DFT results

Formula  Symmetry  Case  Method  Remark  Result
Mn$_{10}$Ge$_{3}$Si$_{3}$  P-62m  -  DFT (r2SCAN)  -  lattice constant a 7.064 Å; lattice constant c 4.911 Å
L10 NiFe  P4/mmm  Pb$_{Fe}$, 1 out of 16  DFT-PBEsol  doubtful  net spin moment of the cell 47.81 μB
CsRbTeF$_{6}$  P3  neutral F$_{i}$, 27-atom simulation cell, with respect to the elemental phases  DFT (LDA)  doubtful: it includes the strain energy of another functional's geometry  defect formation energy -1.15 eV
Ba$_{2}$TlNbO$_{6}$  I4/m  -  hybrid DFT (HSE06)  -  theoretical widest gap near the Fermi level 3.636 eV; theoretical gap between filled and empty levels 3.636 eV